At the r²SCAN level, B_Ga-F_i in alpha-gallium nitride (charge 0, C1 but nearly Cs symmetry, local vibrational mode: the 7th highest of 7, in a phonon gap) (remark: its lab check passed, but had no case like this) shows a harmonic vibrational frequency shift on substituting ¹⁰B for the defect's ¹¹B of 1.2 cm⁻¹ and a harmonic wavenumber shift Δν for ¹⁵N-for-¹⁴N substitution at one nitrogen atom 2.00 Å from the defect's fluorine of -4.1 cm⁻¹.